DFT results

AlBP₂ (space group P3̄m1, trigonal) by DFT (LDA) -> formation energy per atom 0.03 eV/atom